DFT results

orthorhombic NaZnHCl₂ (Pmmm, #47), 20 GPa by GGA-PBE => m_h* (harmonic average over directions) 0.900 m_0
orthorhombic WGeSi (Amm2, #38), uniaxial strain ∥ [010]: +1% by AM05 => V/N 14 Å³ per atom
BeF2 (Fm-3m) by GGA-PBEsol (remark: without LO-TO splitting) => highest phonon wavenumber at q = 0 (without LO–TO splitting) 476 cm-1
rhombohedral In₃GaO₆ (R3, #146), strained +1.12% in shear between [0001] and [112̄0] by GGA-PBE => m_e* 0.15 m_0
trigonal Pb₆SeTe₅ (P3̄m1, #164), uniaxial strain ∥ [112̄0]: -1% by GGA-PBEsol => strain energy per atom 0.494 meV/atom, uniaxial stress (+ tensile, − compressive) -0.487 GPa
tetragonal Ba₂SrRu₃O₉ (P4/mmm, #123) by MACE-MPA-0 (machine-learned potential) => stiffness matrix element C44 69.57 GPa, Poisson's ratio (Hill) 0.337, polycrystalline longitudinal elastic wave velocity v_l 5.955 km/s, transverse acoustic velocity v_T in polycrystalline form 2.955 km/s, Θ_D (elastic) 418.4 K
LaYO3 (P3m1), on the lattice of LaScO3 by GGA-PBEsol => average nearest-neighbor distance ⟨d_NN⟩ 2.267 Å, ⟨d⟩ from the Y site to its 4 NNs 2.179 Å
L12 PdAu₃ (Pm3̄m, #221), [001] axis strained by +3%, remaining dimensions unchanged by PET-OMat-S (machine-learned potential) => strain energy per atom 7.162 meV/atom, uniaxial stress (+ tensile, − compressive) 4.329 GPa
orthorhombic Ca₂In₂O₅ (Pmm2, #25) by r²SCAN => lowest optical-branch frequency at the BZ center (negative for an imaginary mode) 81.42 cm-1
tetragonal MnFeCo₆ (P4/mmm, #123), under biaxial strain of -0.8% in the (110) plane by vdW-DF-cx (remark: doubtful) => density of states within about 0.2 eV of the Fermi energy 1.398 states/eV per atom, DOS spin polarization near E_F -20.59 %, highest spin magnetic moment among all atomic sites 2.463 Bohr magnetons
orthorhombic Sr₃TiRu₂O₉ (Cmmm, #65), uniaxial strain ∥ [100]: +0.75% by GGA-PBE => net magnetic moment μ 0.2 μ_B/atom
orthorhombic VMo₃P₄ (Pmm2, #25), [001] axis strained by +3%, remaining dimensions unchanged by GGA-PBEsol => density of states within about 0.2 eV of the Fermi energy 0.583 states/eV per atom
monoclinic HfTiS₄ (P2/m, #10), 4 GPa by PBE+D3(BJ) => lattice parameter a 5.383 Å, b lattice parameter 3.434 Å, c-axis length 5.939 Å, density ρ 5.364 g/cm³, average nearest-neighbor distance ⟨d_NN⟩ 2.427 Å, minimum first-shell coordination distance d_min of Ti 2.412 Å
alpha-manganese monotelluride by revTPSS (remark: not the ground state) => net magnetic moment μ 2.1 μ_B/atom
hexagonal AgAuGa₂O₄ (P6̄m2, #187) by LAK => calculated minimum direct energy gap 2.078 eV
rhombohedral GaAl₄PAs₄ (R3m, #160), under biaxial strain of +1% in the (0001) plane by r²SCAN => low-frequency dielectric constant 11